Calculated properties

Calculations on the etch step (*NH)(*O)2SiF + HCl(g) → (*NH)(*O)SiClF + *OH (HCl breaking the Si-O back bond; NH in place of one of the site's O neighbours) on OH-terminated SiO2(101) (α-cristobalite, single silanols, 4.9 OH nm⁻²) (1.63 nm² cell) with HSE06-D3(BJ)//r²SCAN+rVV10 with a CCSD(T) cluster correction (remark: not checked against measurements) yield an adsorption energy before reaction (negative if bound) of -0.34 eV and a reaction energy (from the separated reactants to the product) of 0.93 eV.